Simulation summary

A (100) slab of Fe4Co (space group C2/m, no. 12) (d_slab = 6.9 Å) was studied in DFT-PBEsol (remark: doubtful), where its mean nearest-neighbour distance equals 2.330 Å, its film thickness (nucleus to nucleus) equals 6.033 Å and its shortest interatomic contact equals 2.293 Å. A (10-10) slab of ScInGa2O6 (space group P-3m1, no. 164) (d_slab = 5.7 Å) was studied in DFT-PBEsol, where its mean nearest-neighbour distance equals 1.943 Å, its film thickness (nucleus to nucleus) equals 4.962 Å and its shortest interatomic contact equals 1.799 Å. The (100) surface of TiVO4 (space group Cmmm) (9.8 Å film) was studied in DFT-PBE, where its mean nearest-neighbour distance equals 1.869 Å, its film thickness (nucleus to nucleus) equals 8.984 Å and its shortest interatomic contact equals 1.783 Å. The (10-10) surface of ZrN (space group P63/mmc) (8.2 Å film) was studied in DFT-PBEsol, where its mean nearest-neighbour distance equals 2.219 Å, its film thickness (nucleus to nucleus) equals 6.859 Å and its shortest interatomic contact equals 2.185 Å. Within DFT-PBE, a (100)-oriented film of ZrAl3 (approximately 8 Å thick, with Ir on the outermost Al sites) is found to have a mean nearest-neighbour distance of 2.561 Å, an out-of-plane distance between the outermost atoms of 6.443 Å and a nearest-neighbour distance from a substitution site to the rest of the slab of 2.498 Å. Within DFT-PBEsol, a (110) slab of W2MoSi6 (space group I4/mmm, no. 139) (d_slab = 9.1 Å) is found to have a mean nearest-neighbour distance of 2.523 Å, a film thickness (nucleus to nucleus) of 6.905 Å and a shortest interatomic contact of 2.489 Å. A (100) slab of RuCoSi2 (space group P2_1, no. 4) (d_slab = 4.6 Å) was studied in DFT-PBEsol, where its mean nearest-neighbour distance equals 2.317 Å, its film thickness (nucleus to nucleus) equals 3.343 Å and its shortest interatomic contact equals 2.309 Å. Within DFT-PBE, a (001) slab of pyrite-type PdSe2 (d_slab = 12.5 Å) is found to have a mean nearest-neighbour distance of 2.479 Å, a film thickness (nucleus to nucleus) of 11.09 Å and a shortest interatomic contact of 2.408 Å.